| crystal | space group | case | method | result |
|---|---|---|---|---|
| In4GaN3As2 | R3m | - | N12 | E_f 0.28 eV/atom |
| YCu2Zn3 | P6/mmm | - | SevenNet-l3i5 (machine-learned potential) | lowest zone-centre optic mode frequency (negative when imaginary) 57.34 cm-1 |
| Li2Au2TiS4 | I-42m | - | r2SCAN meta-GGA | electron effective mass 0.53 m_e |
| 3R-WS2 | R3m | +4.5% shear strain between [1-100] and [11-20] | GFN1-xTB (tight binding) | total energy per atom referenced to zero strain 8.998 meV per atom; shear stress 3.780 GPa |
| CsRb2AuF4 | Imm2 | - | r2SCAN+D3(BJ) | lowest zone-centre optic mode frequency (negative when imaginary) -175.7 cm-1; orientationally averaged electronic relative permittivity εr,∞ 2.611; static refractive index n(0) averaged over directions 1.616 |
| Sr4SbTe2Cl | I4/mmm | -1.2% biaxial strain in the (100) plane | SevenNet-0+D3(BJ) (machine-learned potential) | cell volume per atom 34.7 Å^3/atom |
| Au2Al | I4/mcm | on the lattice of Au2In | DFT (PBEsol) | Drude plasma energy ħω_p averaged over directions 6.403 eV; ωp (basal plane) 5.729 eV; Drude ħω_p (c-axis component) 7.572 eV; orientationally averaged ρλ figure of merit 12.19 10⁻¹⁶ Ω m²; ρλ figure of merit for basal-plane transport 14.07 10⁻¹⁶ Ω m²; ρ0 × λ (∥ c) 9.613 10⁻¹⁶ Ω m² |
| CaTaN2 | R-3m | - | BEEF-vdW | cell volume per atom 12.2 Å^3/atom |
| Ti5WSb2 | P-4m2 | - | HSE06 hybrid DFT | cell volume per atom 17.1 Å^3/atom |
| BaMg2As2 | P-3m1 | on the lattice of BaMg2P2 | HSE06 hybrid DFT | theoretical band gap 1.63 eV |
| BaMg2Ag3 | P6/mmm | - | r2SCAN meta-GGA | N(E) within ~0.4 eV of EF 0.474 states/eV per atom; highest Gamma-point phonon wavenumber of the calculated cell 241.7 cm-1 |
| CsYS2 | P6_3/mmc | - | DD-r2SCANH | theoretical band gap 3.79 eV |